cubic BaSn<sub>2</sub> (Fd-3m); r²SCAN; reflectance dip wavelength: 460 nm; reflectivity at the dip: 49 %
hexagonal CaAuSi (P-6m2); r²SCAN; E<sub>f</sub>: -0.7 eV per atom
MgHf2ZrRh4 (R-3m); r²SCAN; Hf quadrupolar coupling constant C<sub>Q</sub> (absolute value): 67.3 MHz; highest NQR transition frequency for Hf: 14.4 MHz; zirconium electric field gradient (V<sub>zz</sub>): -0.11 ×10²¹ V/m²; asymmetry parameter η of the Zr EFG tensor: 0.00; Zr quadrupolar coupling constant C<sub>Q</sub> (absolute value): 0.462 MHz; highest NQR transition frequency for Zr: 0.139 MHz
Rb2Na2CeSe4 (C2/m); r²SCAN+rVV10 shifted to the HSE06 gap; long-wavelength refractive index: 2.24; electronic part of the relative permittivity (ε<sub>el</sub>): 5.04; n(589 nm): 2.91; Δn(λ → ∞): 0.182; birefringence at 589 nm: 0.756; photon energy at which the direct absorption coefficient reaches 1 μm⁻¹: 2.04 eV
Sr2AuZn4Sn3 (P-4m2); r²SCAN; absorption cross section per particle volume (C<sub>abs</sub>/V) for a small sphere immersed in water, 400 to 700 nm: 13 μm²/μm³; absorption cross section per particle volume (C<sub>abs</sub>/V) for a small sphere immersed in water, 700 to 1350 nm: 7.4 μm²/μm³
monoclinic C<sub>15</sub>H<sub>14</sub>O<sub>5</sub> (P2<sub>1</sub>); r²SCAN+rVV10 shifted to the HSE06 gap; photon energy at which the direct absorption coefficient reaches 1 μm⁻¹: 4.19 eV; calculated optical absorption onset relative to E<sub>g</sub>: 0.01 eV; photon energy at which the direct absorption coefficient reaches 10 μm⁻¹: 4.21 eV; linear absorption coefficient (direct transitions, 589 nm): 0.00 per μm; ideal solar cell efficiency for a 0.5 μm thick absorber with direct absorption only: 0.0 %
orthorhombic Sr<sub>3</sub>Pd<sub>4</sub>In<sub>4</sub> (Immm); r²SCAN; absorption cross section per particle volume (C<sub>abs</sub>/V) for a small sphere immersed in water, 400 to 700 nm: 24 μm²/μm³; absorption cross section per particle volume (C<sub>abs</sub>/V) for a small sphere immersed in water, 700 to 1350 nm: 5.3 μm²/μm³
tetragonal La<sub>3</sub>Ag<sub>2</sub>Zn (P4/mmm); r²SCAN; atomic volume: 27 Å³/atom